crystal & system & method & remark & result \\
\hline
clean tungsten (110) surface & reaction C4H11Si* → C4H9* + H2Si* at a full inhibitor layer of butylsilane (bound by SiH3(nBu) → SiC4H11* + ½ H2; 4.7 per nm²), 1.48 nm² cell & r²SCAN+rVV10 & this method missed its lab check on layers' densities and losses; the products may lie far above their lowest places & energy change of reaction, with the products still adsorbed 1.71 eV \\
amorphous HfO$_2$ film surface with an areal OH density of 6.7/nm² & reaction O-H* + Si(nPr)Cl3 → O-Si(nPr)Cl2* + HCl (Si(nPr)Cl3 = trichloro(propyl)silane), 1.19 nm² cell, gas at 10 Pa & transition-state theory on rev-vdW-DF2//r²SCAN+rVV10 & this method missed its lab check on sticking probabilities; a higher saddle may lie on the way; includes a rearrangement of the surface; one patch of a glass that a learned potential made; other bonds change too; the saddle may be that of another motion & log10 of the site-normalized net reaction rate in s⁻¹ at 150 °C, with competing channels neglected 1.3; log10 of the site-normalized net reaction rate in s⁻¹ at 250 °C, with competing channels neglected 0.7; log10 of the site-normalized net reaction rate in s⁻¹ at 350 °C, with competing channels neglected 0.3; log10 of the site-normalized net reaction rate in s⁻¹ at 450 °C, with competing channels neglected 0.1 \\
bare Ru(10-10) & reaction Hf(NMe2)4 → Hf(NMe2)3* + NMe2* (Hf(NMe2)4 = tetrakis(dimethylamido)hafnium) at a full inhibitor layer of (dimethylamino)trimethylsilane (bound by SiMe3(NMe2) → SiC5H14N* + ½ H2; 2.2 per nm²), 0.92 nm² cell, gas at 10 Pa & transition-state theory on optB88-vdW//r²SCAN+rVV10 & not checked against measurements; an unconfirmed saddle; crowded by its periodic images; its electronic state is in doubt; r2SCAN+rVV10's magnetism here may be an artefact; the inhibitors move aside, over an unknown barrier; with estimated vibrations & log10(k/s⁻¹) from the adsorbed state at 250 °C -14.1 \\
amorphous SiO2 with 4.1 OH per nm² & reaction [C2H3O2]* + CoCp(CO)2 → [C2H3O2]Co(C5H5)(CO)* + CO (CoCp(CO)2 = dicarbonyl(cyclopentadienyl)cobalt) at a full inhibitor layer of acetic acid (bound by AcOH + OH* → C2H3O2* + H2O; 3.4 per nm²), 1.45 nm² cell & rev-vdW-DF2//r²SCAN+rVV10 & not checked against measurements; an unconfirmed saddle; one patch of a glass that a learned potential made; the slab has a lower form & saddle-point energy relative to the isolated reactants 1.38 eV; transition-state energy relative to the adsorbed state 1.94 eV \\
bare Cu(111) & reaction Ru(chd)(CO)3 → Ru(chd)(CO)2* + CO* (Ru(chd)(CO)3 = tricarbonyl(1,3-cyclohexadiene)ruthenium) at a full inhibitor layer of acetylacetone (enol) (bound by Hacac → C5H7O2* + ½ H2; 2.7 per nm²), less one molecule per cell,, 1.48 nm² cell, gas at 10 Pa & transition-state theory on optB88-vdW//r²SCAN+rVV10 & not checked against measurements; the inhibitors move aside, over an unknown barrier; with estimated vibrations & Arrhenius activation energy referenced to the adsorbed state at 250 °C 0.70 eV; log10(k/s⁻¹) from the adsorbed state at 250 °C 4.7; log k$_b$ (base 10, backward reaction, s⁻¹) at 250 °C 4.9; log10 of forward reaction events per site per second at 250 °C, disregarding the reverse reaction 2.0 \\
clean molybdenum (110) surface & reaction MoF6 → MoF5* + F* at a full inhibitor layer of butanal (bound by butanal → C4H7O* + ½ H2; 5.9 per nm²), less one molecule per cell,, 1.54 nm² cell & r²SCAN+rVV10 & other bonds change too; the inhibitors move aside, over an unknown barrier & Bader partial charge on the reacting F atom in the transition-state structure -0.74 e \\
clean TiN(100) & MoO2Cl2 adsorbed on a full inhibitor layer of methanesulfonic acid (bound by MeSO3H → CH3SO3* + ½ H2; 5.6 per nm²), less one molecule per cell,, 1.78 nm² cell & r²SCAN+rVV10 & its electronic state is in doubt & nearest-neighbor distance from the molecule's Mo to inhibitor O 2.11 Å; shortest adsorbate–surface O–Ti distance (O of the adsorbate, Ti of the surface) 1.78 Å; Mo height of the precursor above the pristine layer's top heavy atom -0.1 Å; sum of the Bader net atomic charges over the adsorbed molecule -0.58 e \\